According to r²SCAN+rVV10, a wurtzite ZnO (0001) slab model (space group P63mc, 6 cation layers, no substrate) (2×2 cell, with 4 × (Cl⁻ added on the positive face and H⁺ added on the negative face) per 36 Å² cell) (remark: not checked against measurements) has a ⟨d(Cl–cation)⟩ for Cl bound to 1 cation, positive polar face of 2.34 Å, an average net Bader charge of chlorine bonded to 1 cation(s) at the positively polarized face of -0.31 e, an avg. Cl bond length (Cl CN = 2, positive polar face) of 2.62 Å, an average Bader charge of 2-fold coordinated Cl on the positive polar surface of -0.31 e, an avg. O bond length (O CN = 4, positive polar face) of 1.98 Å and an average Bader charge of 4-fold coordinated O on the positive polar surface of -1.26 e.